First-principles data

At the DFT (PBEsol) level, tetragonal CNVZr (No. 109) shows a single-crystal elastic constant C33 of 524.1 GPa, a single-crystal elastic constant C44 of 107.2 GPa, a Poisson's ratio (Voigt–Reuss–Hill average) of 0.260, a polycrystalline longitudinal sound velocity of 8.404 km s⁻¹, a polycrystalline shear wave velocity of 4.784 km s⁻¹ and a Debye temperature (elastic) of 722.0 K.
According to DFT (PBEsol), trigonal N<sub>2</sub>Sc<sub>3</sub> (No. 164) has a single-crystal elastic constant C33 of 231.9 GPa, a single-crystal elastic constant C44 of 46.81 GPa, a Poisson's ratio (Voigt–Reuss–Hill average) of 0.246, a polycrystalline longitudinal sound velocity of 7.745 km s⁻¹, a polycrystalline shear wave velocity of 4.492 km s⁻¹ and a Debye temperature (elastic) of 618.6 K.
At the DFT (PBEsol) level, rhombohedral Mo<sub>4</sub>Ti<sub>3</sub> (No. 166) shows a single-crystal elastic constant C33 of 294.6 GPa, a single-crystal elastic constant C44 of 67.38 GPa, a Poisson's ratio (Voigt–Reuss–Hill average) of 0.386, a polycrystalline longitudinal sound velocity of 5.575 km s⁻¹, a polycrystalline shear wave velocity of 2.404 km s⁻¹ and a Debye temperature (elastic) of 325.2 K.
At the DFT (PBEsol) level, tetragonal GaIrLa<sub>2</sub>Sb (No. 123) shows a single-crystal elastic constant C33 of 214.4 GPa, a single-crystal elastic constant C44 of 14.94 GPa, a Poisson's ratio (Voigt–Reuss–Hill average) of 0.339, a polycrystalline longitudinal sound velocity of 3.746 km s⁻¹, a polycrystalline shear wave velocity of 1.849 km s⁻¹ and a Debye temperature (elastic) of 202.7 K.
At the DFT (PBEsol) level, tetragonal Ga<sub>2</sub>GeZr (No. 123) shows a single-crystal elastic constant C33 of 128.1 GPa, a single-crystal elastic constant C44 of 51.05 GPa, a ħω_p (directional average) of 7.048 eV, an ab-plane unscreened plasma frequency of 7.420 eV, an unscreened plasma frequency along c of 6.236 eV and a direction-averaged ρλ of 9.045 10⁻¹⁶ Ω m².
At the HSE06 hybrid DFT level, Ti2RhAl3 (P3m1) shows a single-crystal elastic constant C33 of 283.1 GPa, a single-crystal elastic constant C44 of 46.84 GPa, a Poisson's ratio (Voigt–Reuss–Hill average) of 0.309, a polycrystalline longitudinal sound velocity of 6.184 km s⁻¹, a polycrystalline shear wave velocity of 3.253 km s⁻¹ and a Debye temperature (elastic) of 430.6 K.
At the DFT (PBEsol) level, hexagonal AuBa<sub>2</sub>CuP<sub>2</sub> (No. 187) shows a single-crystal elastic constant C33 of 94.30 GPa, a single-crystal elastic constant C44 of 35.86 GPa, a ħω_p (directional average) of 2.196 eV, an ab-plane unscreened plasma frequency of 2.526 eV, an unscreened plasma frequency along c of 1.305 eV and a direction-averaged ρλ of 53.99 10⁻¹⁶ Ω m².
At the DFT (PBEsol) level, rhombohedral Cu<sub>3</sub>SiY<sub>2</sub> (No. 166) shows a single-crystal elastic constant C33 of 164.8 GPa, a single-crystal elastic constant C44 of 46.84 GPa, a ħω_p (directional average) of 3.872 eV, an ab-plane unscreened plasma frequency of 3.579 eV, an unscreened plasma frequency along c of 4.399 eV and a direction-averaged ρλ of 14.74 10⁻¹⁶ Ω m².
At the DFT (PBEsol) level, trigonal CO<sub>2</sub>Ti<sub>6</sub> (No. 162) shows a single-crystal elastic constant C33 of 343.3 GPa, a single-crystal elastic constant C44 of 67.62 GPa, a Poisson's ratio (Voigt–Reuss–Hill average) of 0.314, a polycrystalline longitudinal sound velocity of 7.870 km s⁻¹, a polycrystalline shear wave velocity of 4.102 km s⁻¹ and a Debye temperature (elastic) of 595.3 K.
At the GAM level, SrIrAs (P63/mmc) shows a single-crystal elastic constant C33 of 82.21 GPa, a single-crystal elastic constant C44 of 23.42 GPa, a Poisson's ratio (Voigt–Reuss–Hill average) of 0.319, a polycrystalline longitudinal sound velocity of 3.674 km s⁻¹, a polycrystalline shear wave velocity of 1.894 km s⁻¹ and a Debye temperature (elastic) of 218.3 K.
According to DFT (PBEsol), trigonal BaO<sub>8</sub>P<sub>2</sub>Ti (No. 164) has a single-crystal elastic constant C33 of 84.61 GPa, a single-crystal elastic constant C44 of 42.59 GPa, a Poisson's ratio (Voigt–Reuss–Hill average) of 0.271, a polycrystalline longitudinal sound velocity of 6.007 km s⁻¹, a polycrystalline shear wave velocity of 3.369 km s⁻¹ and a Debye temperature (elastic) of 463.8 K.
At the HSE06 hybrid DFT level, trigonal La<sub>2</sub>Se<sub>3</sub>Sr (No. 164) shows a single-crystal elastic constant C33 of 92.33 GPa, a single-crystal elastic constant C44 of 48.97 GPa, a Poisson's ratio (Voigt–Reuss–Hill average) of 0.270, a polycrystalline longitudinal sound velocity of 4.269 km s⁻¹, a polycrystalline shear wave velocity of 2.397 km s⁻¹ and a Debye temperature (elastic) of 258.6 K.
At the rVV10 level, hexagonal Mo<sub>2</sub>S<sub>8</sub>TiW (No. 187) shows a single-crystal elastic constant C33 of 55.77 GPa, a single-crystal elastic constant C44 of 10.51 GPa and a Poisson's ratio (Voigt–Reuss–Hill average) of 0.265.
At the HSE06 hybrid DFT level, tetragonal CCa<sub>2</sub>CuIr (No. 123) shows a single-crystal elastic constant C33 of 441.5 GPa, a single-crystal elastic constant C44 of 21.51 GPa, a Poisson's ratio (Voigt–Reuss–Hill average) of 0.267, a polycrystalline longitudinal sound velocity of 4.857 km s⁻¹, a polycrystalline shear wave velocity of 2.739 km s⁻¹ and a Debye temperature (elastic) of 334.6 K.
At the DFT (PBEsol) level, tetragonal BaCaPdSr<sub>2</sub> (No. 123) shows a single-crystal elastic constant C33 of 38.38 GPa, a single-crystal elastic constant C44 of 10.35 GPa, a direction-averaged ρλ of 29.46 10⁻¹⁶ Ω m², an ab-plane ρ × λ of 34.21 10⁻¹⁶ Ω m², a ρλ along the c-axis of 23.05 10⁻¹⁶ Ω m² and a Poisson's ratio (Voigt–Reuss–Hill average) of 0.279.
According to DFT (PBEsol), tetragonal AlMoV<sub>2</sub> (No. 131) has a single-crystal elastic constant C33 of 289.6 GPa, a single-crystal elastic constant C44 of 46.28 GPa, a Poisson's ratio (Voigt–Reuss–Hill average) of 0.360, a polycrystalline longitudinal sound velocity of 6.415 km s⁻¹, a polycrystalline shear wave velocity of 3.004 km s⁻¹ and a Debye temperature (elastic) of 418.3 K.
According to rVV10, In2Ga2S3Te (P3m1) has a single-crystal elastic constant C33 of 40.54 GPa, a single-crystal elastic constant C44 of 8.55 GPa and a Poisson's ratio (Voigt–Reuss–Hill average) of 0.285.
According to DFT (PBEsol), tetragonal CuHfN<sub>2</sub> (No. 141) has a single-crystal elastic constant C33 of 164.2 GPa, a single-crystal elastic constant C44 of 70.11 GPa, a Poisson's ratio (Voigt–Reuss–Hill average) of 0.309, a polycrystalline longitudinal sound velocity of 5.529 km s⁻¹, a polycrystalline shear wave velocity of 2.909 km s⁻¹ and a Debye temperature (elastic) of 432.4 K.
At the DFT (PBEsol) level, hexagonal B<sub>6</sub>HfV<sub>2</sub> (No. 191) shows a single-crystal elastic constant C33 of 451.9 GPa, a single-crystal elastic constant C44 of 233.0 GPa, a Poisson's ratio (Voigt–Reuss–Hill average) of 0.170, a polycrystalline longitudinal sound velocity of 8.856 km s⁻¹, a polycrystalline shear wave velocity of 5.586 km s⁻¹ and a Debye temperature (elastic) of 899.7 K.
According to SOGGA, tetragonal Ag<sub>4</sub>BaPd<sub>2</sub> (No. 139) has a single-crystal elastic constant C33 of 178.3 GPa, a single-crystal elastic constant C44 of 31.72 GPa and a Poisson's ratio (Voigt–Reuss–Hill average) of 0.356.
At the rVV10 level, rhombohedral Lu<sub>2</sub>N (No. 166) shows a single-crystal elastic constant C33 of 181.8 GPa, a single-crystal elastic constant C44 of 26.96 GPa, a Poisson's ratio (Voigt–Reuss–Hill average) of 0.292, a polycrystalline longitudinal sound velocity of 3.818 km s⁻¹, a polycrystalline shear wave velocity of 2.069 km s⁻¹ and a Debye temperature (elastic) of 257.9 K.
According to DFT (PBEsol), tetragonal C<sub>4</sub>Sc<sub>4</sub>Zr (No. 87) has a single-crystal elastic constant C33 of 295.8 GPa, a single-crystal elastic constant C44 of 71.84 GPa, a Poisson's ratio (Voigt–Reuss–Hill average) of 0.252, a polycrystalline longitudinal sound velocity of 7.569 km s⁻¹, a polycrystalline shear wave velocity of 4.359 km s⁻¹ and a Debye temperature (elastic) of 597.9 K.
At the DFT (PBEsol) level, tetragonal Hg<sub>2</sub>S<sub>4</sub>Si (No. 82) shows a single-crystal elastic constant C33 of 42.54 GPa, a single-crystal elastic constant C44 of 21.93 GPa, a Poisson's ratio (Voigt–Reuss–Hill average) of 0.267, a polycrystalline longitudinal sound velocity of 3.259 km s⁻¹, a polycrystalline shear wave velocity of 1.838 km s⁻¹ and a Debye temperature (elastic) of 215.8 K.
According to DFT-LDA, tetragonal Cu<sub>2</sub>LiS<sub>4</sub>V (No. 111) has a single-crystal elastic constant C33 of 43.96 GPa, a single-crystal elastic constant C44 of 4.33 GPa, a highest phonon frequency at q = 0 for the cell used in the calculation of 496.9 cm^-1 and a Poisson's ratio (Voigt–Reuss–Hill average) of 0.305.